In2Sc3YN6 (Pmm2), neutral vacancy on the Sc sublattice (V_Sc) (site 1 of 3), 24-atom simulation cell, with respect to the elemental phases | PBE | formation energy 8.51 eV
Ni2AsSb (P-6m2), neutral As antisite on the Ni site (As_Ni), 32-atom simulation cell, with respect to the elemental phases | PET-OMat-S (machine-learned potential) | formation energy 1.81 eV
mixed-valence perovskite AuCsCl3, neutral vacancy on the Au sublattice (V_Au) (2-fold site), 30-atom simulation cell, with respect to the elemental phases | PBEsol | formation energy 1.00 eV
SnSiGe2 (Pmn21), neutral vacancy on the Sn sublattice (V_Sn), 32-atom simulation cell, with respect to the elemental phases | PBEsol | formation energy 2.37 eV
SnZrBa2O6 (Fm-3m), neutral vacancy on the O sublattice (V_O), 40-atom simulation cell, with respect to the elemental phases | PBE | formation energy 4.40 eV
Ni2SrAs2 (I4/mmm), neutral As self-interstitial (As_i), +1.2% biaxial epitaxial strain on (001) (ordered-phase indexing), 25-atom simulation cell, elemental phases as reference | WC (remark: doubtful: it includes the strain energy of another functional's geometry) | formation energy 2.05 eV
Al2GaInN4 (Cm), neutral vacancy on the Al sublattice (V_Al) (site 4 of 4), 32-atom simulation cell, with respect to the elemental phases | r²SCAN (remark: doubtful: it includes the strain energy of another functional's geometry) | formation energy 9.16 eV
PbFCl-type zirconium oxide sulfide, neutral vacancy on the Zr sublattice (V_Zr), 24-atom simulation cell, with respect to the elemental phases | PBE | formation energy 10.01 eV